Calculated properties

Calculations on the second transition state in the aqueous cleavage of the Ge-O bond of GeF3-OSi(OH)3 (a cluster model of a silicate of Ge) by H2O2 (keeping its O-O bond) (3 further explicit waters, etchant at 1 mol/L, associative path; at this point: Ge-O forms) with B3LYP-D4/C-PCM yield a germanium–oxygen separation along the bond to the leaving group of 1.769 angstrom, a magnitude of the imaginary frequency ν‡ of 72 1/cm, a Ge···O distance for the bond being formed of 3.040 angstrom and an angle of the bond being formed to the leaving-group bond of 76 deg. Calculations on IM2 in H2O-driven scission of the Ge–O bond of the GeO2 model cluster Ge(OGeH3)2(OH)–OGeH3 in water (3 further explicit waters, in pure water, associative path; at this point: adduct) with B3LYP-D4/C-PCM yield a germanium–oxygen separation along the bond to the leaving group of 2.107 angstrom. Calculations on the first transition state in the aqueous cleavage of the Ge-O bond of Ge(OH)3-OH by H2O2 (keeping its O-O bond) (3 further explicit waters, etchant at 1 mol/L, associative path; at this point: Ge-O forms and H transfer) with B3LYP-D4/C-PCM yield a germanium–oxygen separation along the bond to the leaving group of 1.823 angstrom, a magnitude of the imaginary frequency ν‡ of 440 1/cm, a Ge···O distance for the bond being formed of 2.069 angstrom and an angle of the bond being formed to the leaving-group bond of 82 deg. Calculations on the transition state of neutral hydrolysis of the Ge-O bond in Ge(SiH3)3-OH (SiGe cluster) in aqueous solution (3 further explicit waters, in pure water, direct path with no adduct; at this point: Ge-O forms, Ge-O breaks and 4 H transfers) with B3LYP-D4/C-PCM yield a germanium–oxygen separation along the bond to the leaving group of 2.301 angstrom, a magnitude of the imaginary frequency ν‡ of 203 1/cm, a Ge···O distance for the bond being formed of 2.152 angstrom and an angle of the bond being formed to the leaving-group bond of 170 deg.